{"formula": "amorphous form of InGaZnO4", "case": "O atom (bonded to 1 In, 1 Ga and 2 Zn; 2.92 Å from the defect) at interstitial H (charge +1; as a hydroxyl; nearest metals Ga at 2.3 Å, Zn at 2.5 Å, Zn at 2.5 Å, In at 2.6 Å and Zn at 2.7 Å)", "xc": "DFT (r2SCAN)", "remark": "such values missed their lab check; a learned potential made the glass", "C_Q (e²qQ/h) of ¹⁷O [MHz]": 2.70, "electric field gradient asymmetry parameter": 0.65}